DFT results

α-cristobalite SiO2(101) surface with a single-silanol density of 4.9 nm⁻², reaction O-SiMe2(NMe2)* + H → O-SiMe(NMe2)(CH2)* + H2 (hydrogen abstraction by a radical; following O-H* + SiMe2(NMe2)2 → O-SiMe2(NMe2)* + HNMe2; the grafted Si is bonded to one O of the surface), 1.63 nm² surface cell / r2SCAN+rVV10 (remark: not checked against measurements) / adsorption energy before reaction, E(adsorbed) − E(separated): -0.10 eV / overall reaction energy, from separated reactants to separated products: -0.15 eV / ΔE_rxn from the separated reactants to the adsorbed products, prior to desorption: -0.22 eV / E_des (product): 0.07 eV
Si(111) with a single hydrogen atom chemisorbed on each first-layer silicon atom, etch step H2O2(g) → H2O (near the surface, with no covalent bond to it) + O (on a further Si and a further H), with the surface's Si-H parted (the first reaction of H2O2 near the Si-Si back bond of (*Si)Si(OH)3; once the site has reacted with 2 H2O), 1.15 nm² surface cell / r2SCAN+rVV10 (remark: not checked against measurements) / E_ads = E(surface + reactant) − E(surface) − E(reactant): -0.63 eV / ΔE (separated reactants → product): -4.90 eV
otherwise H-covered Ge(110), reaction GeH4(g) → GeH3* + H* (dissociative adsorption) at two bonded surface atoms (bare Ge and bare Ge), 1.36 nm² cell / r2SCAN+rVV10 (remark: not checked against measurements) / adsorption energy before reaction, E(adsorbed) − E(separated): -0.32 eV / reaction energy ΔE, separated reactants → product: -1.76 eV
pristine (0001) facet of β-phase Si3N4, etch step NF3(g) → 3 F (each on 1 Si) + N (on 1 N), with the surface's Si-N parted (NF3 breaking its N-F bond), 1.50 nm² surface cell / rev-vdW-DF2//r2SCAN+rVV10 (remark: not checked against measurements; the surface is metastable, as it has a lower form) / E_ads = E(surface + reactant) − E(surface) − E(reactant): -0.48 eV / ΔE (separated reactants → product): -12.51 eV